First-principles data

Crystal; Case; Method; n(0) (IPA); Long-wavelength birefringence in the independent-particle approximation
elpasolite Cs2KAlF6; gap: HSE06, wavelength: 193, thickness: 500; r2SCAN with independent particles and HSE06's gap, at long wavelengths; 1.48; 0.000